Computed values

Task: estimate the r2SCAN meta-GGA result for a defect pair of hafnium replacing gallium and beryllium replacing gallium in monoclinic gallium(III) oxide (q = 0, 6-fold and 4-fold coordinated Ga sites, host Ga–O bond lengths 1.94–2.08 Å and 1.84–1.87 Å, respectively).
Answer: Bader charge of one O atom 0.9 Å from the defect center -1.38 e, Bader charge of one O atom 1.9 Å from the defect center -1.40 e, Bader charge of one O atom 2.4 Å from the defect center -1.31 e, Bader charge of one O atom 2.5 Å from the defect center -1.30 e, Bader charge of one Ga atom 2.7 Å from the defect center (lower value of the 2 types at that distance) 1.91 e and Ga QTAIM charge (single atom, 2.7 Å from the defect centre, higher-valued of 2 site types there) 1.99 e

Task: estimate the r2SCAN meta-GGA result for a defect pair of zirconium replacing scandium and zirconium replacing scandium in cubic scandia (space group #206) (0 charge state, on the scandium site with 6 oxygen neighbors between 2.08 and 2.16 Å).
Answer: Bader charge of one O atom 3.1 Å from the defect center -1.39 e, Bader charge of one O atom 3.5 Å from the defect center -1.39 e, Bader charge of one Sc atom 3.7 Å from the defect center 2.07 e, Bader charge of one O atom 3.8 Å from the defect center -1.38 e, Bader charge of one O atom 4.0 Å from the defect center -1.38 e and Bader charge of one Sc atom 4.5 Å from the defect center 2.07 e

Task: estimate the r2SCAN on r2SCAN+rVV10 geometries result for a surface O atom (bonded to Ga and In, and to Ta of the adsorbate; 0.4 Å below the adsorbate-free surface's top heavy atom) beside the adsorbed product of the step O-Ta(NtBu)(NEt2)2* + H2O → O-Ta(NtBu)(NEt2)(OH)* + HNEt2 (earlier: Ta(NtBu)(NEt2)3 binds at O-H and loses NEt2 as HNEt2) on OH-terminated amorphous InGaZnO₄ (6.9 OH nm⁻²) (adsorbate coverage of 0.86 per nm²) (remark: one small patch, and a learned potential made the glass; the surface is metastable, as it has a lower form; the product may have lower forms).
Answer: net Bader charge of the oxygen atom in the ground state -1.25 e and O Bader charge (core-hole state, incl. hole charge) -0.78 e

Q: What does r2SCAN meta-GGA give for N on O's site next to Ti on In's site in bixbyite In2O3 (space group Ia-3) (charge +2, on the In site with 6 O at 2.13 to 2.23 Å)?
A: The Bader charge of one O atom 1.5 Å from the defect center is -0.89 e, the Bader charge of one O atom 2.3 Å from the defect center is -1.27 e, the Bader charge of one O atom 2.4 Å from the defect center is -1.27 e, the Bader charge of one O atom 2.5 Å from the defect center is -1.27 e, the Bader charge of one O atom 2.8 Å from the defect center is -1.28 e and the In Bader charge averaged over 3 atoms located 3.1 Å from the center of the defect is 1.90 e.

Q: What does r2SCAN meta-GGA give for a defect pair of a hydrogen interstitial defect and an oxygen vacancy defect in zircon (ZrSiO₄) (defect charge of -1) (remark: the vacancy's electrons may be shared out unevenly)?
A: The Bader charge of one O atom 3.9 Å from the defect center is -1.49 e and the Bader charge of one O atom 4.1 Å from the defect center is -1.50 e.

Q: What does r2SCAN on r2SCAN+rVV10 geometries give for a surface O atom (bonded to 3 Hf, and to Si of the adsorbate; 0.5 Å below the adsorbate-free surface's top heavy atom) beside intact adsorbed SiH(NMe2)3 on clean monoclinic HfO₂(1̄11) surface (adsorbate coverage of 0.76 per nm²)?
A: The net Bader charge of the oxygen atom in the ground state is -1.48 e and the O Bader charge (core-hole state, incl. hole charge) is -0.90 e.

Task: estimate the r2SCAN on r2SCAN+rVV10 geometries result for a surface O atom (bonded to 4 Mg, and to Si of the adsorbate; 0.3 Å above the adsorbate-free surface's top heavy atom) beside intact adsorbed SiH2I2 on bare MgO(100) (coverage 0.71 per nm²).
Answer: net Bader charge of the oxygen atom in the ground state -1.69 e and O Bader charge (core-hole state, incl. hole charge) -0.99 e

Task: estimate the r2SCAN meta-GGA result for a defect pair of oxygen replacing arsenic and magnesium replacing gallium in ZB gallium(III) arsenide (charge -2, atom: O with 2 Ga at 1.92 Å and 1 Mg at 1.99 Å, part of the defect).
Answer: net Bader charge on O in the ground state -1.30 e

Q: What does r2SCAN meta-GGA give for F on O's site next to Ge on Y's site in cubic Y2O3 (space group Ia-3) (charge +2, on the Y site with 6 O at 2.25 to 2.33 Å)?
A: The Bader charge of one O atom 1.9 Å from the defect center is -1.38 e, the O Bader charge averaged over 2 atoms located 2.0 Å from the center of the defect is -1.40 e, the Bader charge of one Y atom 2.7 Å from the defect center is 2.22 e, the Y Bader charge averaged over 2 atoms located 2.8 Å from the center of the defect is 2.22 e, the Bader charge of one O atom 3.2 Å from the defect center is -1.40 e and the O Bader charge averaged over 2 atoms located 3.4 Å from the center of the defect is -1.45 e.

Task: estimate the r2SCAN meta-GGA result for a defect pair of an oxygen vacancy defect and aluminum replacing germanium in α-quartz germania (defect charge of +1).
Answer: O QTAIM charge (single atom, 3.2 Å from the defect centre, higher-valued of 2 site types there) -1.26 e, Bader charge of one O atom 3.5 Å from the defect center -1.26 e, Bader charge of one Ge atom 3.6 Å from the defect center 2.51 e, Bader charge of one Ge atom 3.9 Å from the defect center 2.47 e, Bader charge of one Ge atom 4.2 Å from the defect center 2.51 e and Bader charge of one O atom 4.3 Å from the defect center -1.27 e

Q: What does r2SCAN on r2SCAN+rVV10 geometries give for an O atom (in ClHOSb; bonded to H and Sb; accepting an H bond from O, donating an H bond to O) of the adsorbed product of the step O-SbCl2* + H2O → O-SbCl(OH)* + HCl (earlier: SbCl3 binds at O-H and loses Cl as HCl) on OH-terminated α-cristobalite SiO₂(101) bearing 4.9 single Si–OH groups per square nanometer (adsorbate coverage of 0.61 per nm²) (remark: the product may have lower forms)?
A: The net Bader charge of the oxygen atom in the ground state is -1.26 e.

Task: estimate the r2SCAN meta-GGA result for a defect pair of lanthanum replacing zirconium and gallium replacing hafnium in ordered Hf₀.₅Zr₀.₅O₂ (space group #7) (polar orthorhombic phase, Hf and Zr in alternate (001) planes, charge -2, atom: O with 1 Ga at 1.88 Å, 1 Zr at 2.05 Å and 1 La at 2.27 Å, 1.9 Å from the defect).
Answer: net Bader charge on O in the ground state -1.31 e and shift in the QTAIM atomic charge of O from its value in the defect-free crystal 0.01 e

Task: estimate the r2SCAN on r2SCAN+rVV10 geometries result for an O atom (in HOZn; bonded to H and Zn, and to Zn of the surface) of the adsorbed product of the step O-ZnEt* + OH → O-Zn(OH)* + Et (earlier: ZnEt2 binds at O-H and loses Et as C2H6) on (0001)-oriented wurtzite-phase ZnO, surface-hydroxylated to 5.6 bridging OH groups/nm² (adsorbate coverage of 0.92 per nm²) (remark: the slab has an unscreened polarization field; the product may have lower forms).
Answer: net Bader charge of the oxygen atom in the ground state -1.28 e, O Bader charge (core-hole state, incl. hole charge) -0.82 e and number of electrons gained by the adsorbate on core-hole formation from Bader analysis, which overestimates the charge transfer 0.31

Q: What does r2SCAN on r2SCAN+rVV10 geometries give for an O atom (in HO2; bonded to O, and to C of the surface) of reacted O2 (turned into HO2 (with H from the slab, on C)) on 4H-SiC(0001̄) slab with one H atom bonded to each top-layer C atom (adsorbate coverage of 1.02 per nm²) (remark: other products may be lower; less sure, as electrons probably drifted into a level that the hole pulls down)?
A: The O Bader charge (core-hole state, incl. hole charge) is -0.37 e and the number of electrons gained by the adsorbate on core-hole formation from Bader analysis, which overestimates the charge transfer is 0.61.

Task: estimate the r2SCAN meta-GGA result for bismuth replacing aluminum in rhombohedral LAO (space group #167) (charge 0, atom: O with 1 Al at 1.78 Å, 1 Bi at 2.20 Å and 4 La at 2.40 to 3.26 Å, 2.2 Å from the defect).
Answer: net Bader charge on O in the ground state -1.45 e and shift in the QTAIM atomic charge of O from its value in the defect-free crystal 0.10 e

Q: What does r2SCAN on r2SCAN+rVV10 geometries give for a surface O atom (bonded to 3 Al, and to Si of the adsorbate; 2.6 Å below the adsorbate-free surface's top heavy atom) beside the adsorbed product of the step O-H* + SiH2(NEt2)2 → O-SiH2(NEt2)* + HNEt2 on chlorinated α-Al2O3(0001), with 5.1 terminal Cl and 5.1 bridging OH per nm² (coverage 0.73 per nm²) (remark: the product may have lower forms)?
A: The net Bader charge of the oxygen atom in the ground state is -1.67 e and the O Bader charge (core-hole state, incl. hole charge) is -0.97 e.